Computed values

GeO8Ti3 [C2/m] by rigid-ion Morse (force field) -> shear modulus (Hill average) 138.7 GPa, Young's modulus (Hill average) 348.8 GPa, Poisson's ratio (Hill average) 0.257, longitudinal speed of sound in a polycrystal 9.528 km/s, transverse speed of sound in a polycrystal 5.448 km/s, elastic Debye temperature 831.2 K
MnGa2O4 [Fd-3m] by PET-OMat-S (machine-learned potential) -> shear modulus (Hill average) 48.32 GPa, Young's modulus (Hill average) 131.4 GPa, Poisson's ratio (Hill average) 0.360, longitudinal speed of sound in a polycrystal 6.388 km/s, transverse speed of sound in a polycrystal 2.987 km/s, elastic Debye temperature 445.9 K